Relaxed structures from a DFT study of the etch step (*Ge)GeCl3 + H2O(g) → *GeH + GeCl3(OH)(g) (H2O breaking the last Ge-Ge back bond) on Ge(111), with one H on each top Ge atom

They can include metastable forms, forms that only their symmetry keeps from distorting, and reference structures, such as a clean host or a free molecule. Many lattices were held, and may come from another functional. Learned potentials proposed many of the starting structures, and made any amorphous part.

A slab (3 Cl, 55 Ge and 17 H atoms), relaxed in r2SCAN+rVV10 with the first 27 atoms held:
75
Lattice="11.9997 0 0 -5.9999 10.3921 0 0 0 25" pbc="T T F"
H 0 0 6
H 4 0 6
H 8 0 6
H -2 3.464 6
H 2 3.464 6
H 6 3.464 6
H -4 6.928 6
H 0 6.928 6
H 4 6.928 6
Ge 0 0 7.541
Ge 4 0 7.541
Ge 8 0 7.541
Ge -2 3.464 7.541
Ge 2 3.464 7.541
Ge 6 3.464 7.541
Ge -4 6.928 7.541
Ge 0 6.928 7.541
Ge 4 6.928 7.541
Ge 0 2.309 8.358
Ge 4 2.309 8.358
Ge 8 2.309 8.358
Ge -2 5.773 8.358
Ge 2 5.773 8.358
Ge 6 5.773 8.358
Ge -4 9.237 8.358
Ge 0 9.237 8.358
Ge 4 9.237 8.358
Ge 0.003 2.322 10.796
Ge 4.004 2.319 10.79
Ge 8.007 2.325 10.796
Ge -1.994 5.783 10.797
Ge 2.001 5.783 10.801
Ge 6.004 5.785 10.801
Ge -3.995 9.249 10.791
Ge 0.004 9.249 10.79
Ge 4.006 9.252 10.801
Ge 2.006 1.164 11.602
Ge 6.006 1.166 11.599
Ge 10.006 1.168 11.623
Ge 0.004 4.628 11.627
Ge 4.004 4.628 11.618
Ge 8.005 4.632 11.622
Ge -1.995 8.094 11.602
Ge 2.005 8.095 11.616
Ge 6.007 8.095 11.622
Ge 2.003 1.158 14.035
Ge 5.995 1.162 14.031
Ge -2.002 8.098 14.035
Ge 10.001 1.163 14.068
Ge 0.003 4.627 14.073
Ge 4.002 4.59 14.071
Ge 8.003 4.625 14.069
Ge 1.968 8.111 14.067
Ge 6.03 8.103 14.076
Ge 4.001 0.009 14.828
Ge 7.989 0.028 14.848
Ge 3.996 6.933 14.767
Ge 0.01 0.021 14.853
Ge 1.993 3.45 14.853
Ge -1.997 3.47 14.855
Ge 6.015 3.452 14.855
Ge -3.976 6.932 14.856
Ge -0.021 6.938 14.851
H 0.056 0.039 16.397
H 4.006 0.006 16.377
H 7.945 0.042 16.392
H 2.002 3.392 16.396
H 6.013 3.396 16.398
H -1.997 3.466 16.404
H -3.932 6.956 16.4
H -0.058 6.967 16.395
Ge 3.98 6.92 17.21
Cl 2.26 5.914 18.058
Cl 5.707 5.93 18.065
Cl 3.972 8.906 18.072

A slab (3 Cl, 55 Ge and 17 H atoms), relaxed in r2SCAN+rVV10 with the first 27 atoms held:
75
Lattice="11.9997 0 0 -5.9999 10.3921 0 0 0 27.5" pbc="T T F"
H 0 0 6
H 4 0 6
H 8 0 6
H -2 3.464 6
H 2 3.464 6
H 6 3.464 6
H -4 6.928 6
H 0 6.928 6
H 4 6.928 6
Ge 0 0 7.541
Ge 4 0 7.541
Ge 8 0 7.541
Ge -2 3.464 7.541
Ge 2 3.464 7.541
Ge 6 3.464 7.541
Ge -4 6.928 7.541
Ge 0 6.928 7.541
Ge 4 6.928 7.541
Ge 0 2.309 8.358
Ge 4 2.309 8.358
Ge 8 2.309 8.358
Ge -2 5.773 8.358
Ge 2 5.773 8.358
Ge 6 5.773 8.358
Ge -4 9.237 8.358
Ge 0 9.237 8.358
Ge 4 9.237 8.358
Ge -0.004 2.308 10.796
Ge 4.001 2.307 10.79
Ge 8.004 2.306 10.795
Ge -1.997 5.766 10.796
Ge 2 5.768 10.802
Ge 6.006 5.767 10.802
Ge -3.999 9.236 10.789
Ge 0.004 9.233 10.789
Ge 4.003 9.234 10.801
Ge 6.003 1.15 11.597
Ge 10.001 1.149 11.626
Ge 2.001 1.154 11.597
Ge 0.002 4.613 11.631
Ge 4.003 4.613 11.622
Ge 8.006 4.612 11.625
Ge -1.996 8.079 11.594
Ge 2.004 8.077 11.618
Ge 6.007 8.077 11.62
Ge 2.009 1.15 14.031
Ge 6.001 1.144 14.031
Ge -1.992 8.082 14.027
Ge 10.004 1.146 14.072
Ge 0.004 4.614 14.078
Ge 4.008 4.575 14.075
Ge 8.008 4.61 14.071
Ge 1.979 8.094 14.069
Ge 6.043 8.092 14.072
Ge 4.011 6.922 14.763
Ge -1.995 10.385 14.822
Ge 0.019 0.011 14.852
Ge 7.994 0.009 14.856
Ge 1.997 3.44 14.856
Ge 6.02 3.435 14.854
Ge -1.993 3.454 14.86
Ge -3.964 6.918 14.852
Ge -0.013 6.926 14.854
H 0.068 0.03 16.396
H 7.948 0.027 16.4
H 2.006 3.383 16.4
H 6.018 3.381 16.398
H -1.994 3.453 16.409
H -3.918 6.95 16.395
H -0.053 6.962 16.397
H -1.992 10.381 16.37
Ge 4.007 6.92 17.204
Cl 2.291 5.923 18.059
Cl 5.728 5.927 18.054
Cl 4.008 8.904 18.063

A slab (3 Cl, 55 Ge, 19 H and 1 O atoms), relaxed in r2SCAN+rVV10 with the first 27 atoms held:
78
Lattice="11.9997 0 0 -5.9999 10.3921 0 0 0 27.5" pbc="T T F"
H 0 0 6
H 4 0 6
H 8 0 6
H -2 3.464 6
H 2 3.464 6
H 6 3.464 6
H -4 6.928 6
H 0 6.928 6
H 4 6.928 6
Ge 0 0 7.541
Ge 4 0 7.541
Ge 8 0 7.541
Ge -2 3.464 7.541
Ge 2 3.464 7.541
Ge 6 3.464 7.541
Ge -4 6.928 7.541
Ge 0 6.928 7.541
Ge 4 6.928 7.541
Ge 0 2.309 8.358
Ge 4 2.309 8.358
Ge 8 2.309 8.358
Ge -2 5.773 8.358
Ge 2 5.773 8.358
Ge 6 5.773 8.358
Ge -4 9.237 8.358
Ge 0 9.237 8.358
Ge 4 9.237 8.358
Ge 0 2.311 10.791
Ge 4.001 2.305 10.792
Ge 8.001 2.319 10.797
Ge -2.007 5.768 10.795
Ge 2.001 5.773 10.8
Ge 6.009 5.768 10.804
Ge -3.999 9.239 10.791
Ge 0.008 9.234 10.789
Ge 4.002 9.237 10.8
Ge 2.001 1.154 11.605
Ge 6.005 1.15 11.596
Ge 10.001 1.157 11.607
Ge -0.001 4.619 11.607
Ge 4.004 4.615 11.615
Ge -1.994 8.083 11.59
Ge 2.007 8.08 11.632
Ge 6.004 8.08 11.618
Ge 8.003 4.618 11.658
Ge 6.002 1.145 14.028
Ge 2.004 1.151 14.044
Ge 10.004 1.161 14.046
Ge -0.007 4.615 14.045
Ge -1.987 8.09 14.021
Ge 4.005 4.568 14.067
Ge 8.005 4.619 14.116
Ge 1.982 8.093 14.09
Ge 6.048 8.097 14.071
Ge 0.002 0.016 14.85
Ge 8.006 0.019 14.849
Ge 1.979 3.452 14.843
Ge -0.016 6.915 14.846
Ge 4.021 6.913 14.765
Ge -1.992 10.389 14.828
Ge 6.013 3.43 14.86
Ge -1.988 3.458 14.868
Ge -3.957 6.938 14.859
H 0.013 0.034 16.395
H 7.994 0.059 16.394
H 5.964 3.345 16.397
H -1.947 3.435 16.413
H 1.964 3.428 16.388
H -0.051 6.909 16.391
H -3.89 7.037 16.392
H -1.982 10.383 16.377
Ge 4.022 6.884 17.231
O 7.658 4.944 17.74
Cl 3.999 4.906 18.119
H 7.17 5.717 18.053
Cl 5.77 7.82 18.14
Cl 2.345 7.909 18.127
H 7.297 4.215 18.256

A slab (3 Cl, 55 Ge, 19 H and 1 O atoms), relaxed in r2SCAN+rVV10 with the first 27 atoms held:
78
Lattice="11.9997 0 0 -5.9999 10.3921 0 0 0 27.5" pbc="T T F"
H 0 0 6
H 4 0 6
H 8 0 6
H -2 3.464 6
H 2 3.464 6
H 6 3.464 6
H -4 6.928 6
H 0 6.928 6
H 4 6.928 6
Ge 0 0 7.541
Ge 4 0 7.541
Ge 8 0 7.541
Ge -2 3.464 7.541
Ge 2 3.464 7.541
Ge 6 3.464 7.541
Ge -4 6.928 7.541
Ge 0 6.928 7.541
Ge 4 6.928 7.541
Ge 0 2.309 8.358
Ge 4 2.309 8.358
Ge 8 2.309 8.358
Ge -2 5.773 8.358
Ge 2 5.773 8.358
Ge 6 5.773 8.358
Ge -4 9.237 8.358
Ge 0 9.237 8.358
Ge 4 9.237 8.358
Ge 0 2.309 10.794
Ge 4.001 2.31 10.792
Ge 8.001 2.312 10.795
Ge -2.002 5.769 10.796
Ge 2.003 5.771 10.796
Ge 6.001 5.772 10.801
Ge -4.004 9.237 10.795
Ge 0.002 9.237 10.786
Ge 4.002 9.237 10.797
Ge 2.002 1.155 11.609
Ge 6.002 1.151 11.6
Ge 10.001 1.155 11.613
Ge 0.002 4.618 11.611
Ge 4.003 4.615 11.622
Ge 8.001 4.618 11.633
Ge -1.997 8.082 11.595
Ge 2 8.082 11.605
Ge 6.001 8.08 11.627
Ge 6.006 1.15 14.037
Ge -1.982 8.089 14.032
Ge 2.002 8.083 14.043
Ge 2.005 1.155 14.05
Ge 10.001 1.155 14.057
Ge 0.003 4.614 14.055
Ge 4.006 4.608 14.069
Ge 7.997 4.606 14.085
Ge 5.991 8.089 14.079
Ge 4.008 -0.001 14.829
Ge -3.981 6.938 14.811
Ge 0.007 6.925 14.833
Ge 3.991 6.919 14.833
Ge 2.002 10.388 14.837
Ge 0.006 0.011 14.85
Ge 5.997 3.44 14.859
Ge -1.991 3.461 14.857
Ge 2.002 3.46 14.851
H 0.021 0.034 16.398
H 1.999 3.449 16.401
H 5.997 3.366 16.4
H -1.972 3.456 16.407
H -0.001 6.935 16.384
H 3.941 6.933 16.369
H -3.896 6.996 16.373
H -1.984 10.381 16.38
H 1.996 10.387 16.387
H 6.957 6.151 17.366
O 6.231 5.605 17.714
Cl 5.252 8.495 18.658
Cl 3.445 5.524 19.048
Ge 5.369 6.399 19.008
Cl 6.324 6.085 20.875

A slab (3 Cl, 55 Ge, 19 H and 1 O atoms), relaxed in r2SCAN+rVV10 with the first 27 atoms held:
78
Lattice="11.9997 0 0 -5.9999 10.3921 0 0 0 27.5" pbc="T T F"
H 0 0 6
H 4 0 6
H 8 0 6
H -2 3.464 6
H 2 3.464 6
H 6 3.464 6
H -4 6.928 6
H 0 6.928 6
H 4 6.928 6
Ge 0 0 7.541
Ge 4 0 7.541
Ge 8 0 7.541
Ge -2 3.464 7.541
Ge 2 3.464 7.541
Ge 6 3.464 7.541
Ge -4 6.928 7.541
Ge 0 6.928 7.541
Ge 4 6.928 7.541
Ge 0 2.309 8.358
Ge 4 2.309 8.358
Ge 8 2.309 8.358
Ge -2 5.773 8.358
Ge 2 5.773 8.358
Ge 6 5.773 8.358
Ge -4 9.237 8.358
Ge 0 9.237 8.358
Ge 4 9.237 8.358
Ge 0 2.308 10.794
Ge 4.002 2.308 10.793
Ge 8.003 2.307 10.794
Ge -1.998 5.773 10.786
Ge 2.007 5.77 10.802
Ge 5.998 5.771 10.802
Ge -3.997 9.239 10.791
Ge -0.001 9.236 10.79
Ge 4.002 9.24 10.8
Ge 2.004 1.154 11.607
Ge 6.002 1.151 11.606
Ge 10.002 1.155 11.625
Ge 0 4.619 11.603
Ge 4.004 4.61 11.642
Ge 8.006 4.618 11.601
Ge -1.999 8.081 11.599
Ge 2.002 8.082 11.614
Ge 6.005 8.082 11.617
Ge 5.999 1.146 14.043
Ge 2.009 1.15 14.043
Ge -0.001 4.617 14.039
Ge 8.008 4.619 14.036
Ge -1.998 8.097 14.034
Ge 10.001 1.151 14.07
Ge 4.007 4.561 14.106
Ge 1.965 8.096 14.066
Ge 6.04 8.098 14.071
Ge 4.003 6.92 14.743
Ge -1.996 3.467 14.835
Ge -3.969 6.918 14.844
Ge -0.025 6.918 14.839
Ge 0.013 0.016 14.854
Ge 4.004 0.002 14.854
Ge 7.995 0.01 14.86
Ge 1.969 3.443 14.856
Ge 6.047 3.439 14.853
H 0.057 0.031 16.398
H 7.96 0.021 16.404
H 1.885 3.415 16.392
H 6.168 3.397 16.386
H -1.993 3.482 16.384
H -3.934 6.929 16.389
H -0.058 6.936 16.384
H -1.993 10.373 16.399
Ge 3.99 6.91 17.189
O 4.111 2.734 17.745
H 4.569 3.551 17.982
Cl 5.681 5.842 18.058
Cl 2.267 5.925 18.064
Cl 4.049 8.864 18.106
H 3.289 2.779 18.244

A slab (3 Cl, 55 Ge, 19 H and 1 O atoms), relaxed in r2SCAN+rVV10 with the first 27 atoms held:
78
Lattice="11.9997 0 0 -5.9999 10.3921 0 0 0 27.5" pbc="T T F"
H 0 0 6
H 4 0 6
H 8 0 6
H -2 3.464 6
H 2 3.464 6
H 6 3.464 6
H -4 6.928 6
H 0 6.928 6
H 4 6.928 6
Ge 0 0 7.541
Ge 4 0 7.541
Ge 8 0 7.541
Ge -2 3.464 7.541
Ge 2 3.464 7.541
Ge 6 3.464 7.541
Ge -4 6.928 7.541
Ge 0 6.928 7.541
Ge 4 6.928 7.541
Ge 0 2.309 8.358
Ge 4 2.309 8.358
Ge 8 2.309 8.358
Ge -2 5.773 8.358
Ge 2 5.773 8.358
Ge 6 5.773 8.358
Ge -4 9.237 8.358
Ge 0 9.237 8.358
Ge 4 9.237 8.358
Ge -0.002 2.312 10.793
Ge 4 2.31 10.789
Ge 8.004 2.312 10.797
Ge -2.004 5.765 10.797
Ge 2.001 5.776 10.796
Ge 6.01 5.768 10.805
Ge -4 9.239 10.789
Ge -0.003 9.236 10.788
Ge 4.002 9.24 10.799
Ge 2.001 1.155 11.597
Ge 6 1.153 11.594
Ge 10.003 1.153 11.621
Ge 0.006 4.62 11.612
Ge 4.003 4.619 11.614
Ge -2.002 8.079 11.594
Ge 2 8.086 11.612
Ge 6.005 8.081 11.617
Ge 8.005 4.613 11.652
Ge 2.005 1.153 14.03
Ge 5.995 1.153 14.025
Ge -1.997 8.086 14.027
Ge 10.005 1.154 14.064
Ge 0.004 4.617 14.051
Ge 4.004 4.577 14.066
Ge 8.017 4.6 14.108
Ge 1.963 8.107 14.064
Ge 6.04 8.1 14.07
Ge 4 6.929 14.74
Ge 7.99 0.025 14.848
Ge 1.991 3.447 14.85
Ge -0.021 6.922 14.843
Ge -1.998 10.39 14.819
Ge 0.014 0.017 14.851
Ge 6.01 3.44 14.862
Ge -1.968 3.451 14.871
Ge -3.971 6.921 14.854
H 0.067 0.035 16.394
H 7.934 0.048 16.391
H -1.904 3.434 16.408
H 1.997 3.395 16.393
H 5.964 3.38 16.403
H -3.931 6.979 16.402
H -0.067 6.953 16.386
H -1.994 10.384 16.368
Ge 3.949 6.97 17.183
H 8.119 5.02 17.902
O 8.32 4.083 18.003
Cl 2.23 5.973 18.029
Cl 3.94 8.959 18.024
Cl 5.648 5.996 18.13
H 7.559 3.737 18.479

A slab (3 Cl, 55 Ge, 19 H and 1 O atoms), relaxed in r2SCAN+rVV10 with the first 27 atoms held:
78
Lattice="11.9997 0 0 -5.9999 10.3921 0 0 0 27.5" pbc="T T F"
H 0 0 6
H 4 0 6
H 8 0 6
H -2 3.464 6
H 2 3.464 6
H 6 3.464 6
H -4 6.928 6
H 0 6.928 6
H 4 6.928 6
Ge 0 0 7.541
Ge 4 0 7.541
Ge 8 0 7.541
Ge -2 3.464 7.541
Ge 2 3.464 7.541
Ge 6 3.464 7.541
Ge -4 6.928 7.541
Ge 0 6.928 7.541
Ge 4 6.928 7.541
Ge 0 2.309 8.358
Ge 4 2.309 8.358
Ge 8 2.309 8.358
Ge -2 5.773 8.358
Ge 2 5.773 8.358
Ge 6 5.773 8.358
Ge -4 9.237 8.358
Ge 0 9.237 8.358
Ge 4 9.237 8.358
Ge -0.004 2.314 10.796
Ge 3.999 2.31 10.788
Ge 7.997 2.305 10.789
Ge -1.998 5.772 10.795
Ge 1.997 5.772 10.801
Ge 6.004 5.775 10.802
Ge -3.998 9.242 10.79
Ge 0 9.237 10.788
Ge 4.007 9.237 10.801
Ge 2 1.159 11.601
Ge 5.997 1.151 11.599
Ge 9.997 1.154 11.614
Ge 0 4.619 11.63
Ge 4.002 4.617 11.615
Ge 8.004 4.612 11.61
Ge -1.998 8.085 11.601
Ge 2.003 8.083 11.613
Ge 6.009 8.084 11.632
Ge 5.985 1.141 14.033
Ge 2.007 1.154 14.036
Ge 8.004 4.61 14.047
Ge -2 8.089 14.039
Ge 9.995 1.155 14.052
Ge 0.003 4.617 14.077
Ge 4.008 4.575 14.067
Ge 1.968 8.1 14.066
Ge 6.05 8.108 14.092
Ge 4.01 6.927 14.739
Ge 0.005 0.038 14.848
Ge 7.99 0.018 14.845
Ge 6.022 3.436 14.843
Ge 9.998 3.46 14.845
Ge -3.967 6.906 14.85
Ge -2.007 10.387 14.85
Ge 1.997 3.445 14.858
Ge -0.02 6.928 14.856
H 7.953 0.032 16.389
H 0.008 0.133 16.383
H 2.012 3.398 16.402
H 6.022 3.389 16.387
H 9.992 3.455 16.394
H -3.902 6.865 16.386
H -0.054 6.963 16.399
H -1.996 10.391 16.393
Ge 4.015 6.911 17.183
O -4.491 9.038 17.904
H 6.555 9.121 18.027
Cl 5.728 5.911 18.061
Cl 2.292 5.968 18.077
Cl 4.064 8.911 18.055
H -4.277 8.227 18.377
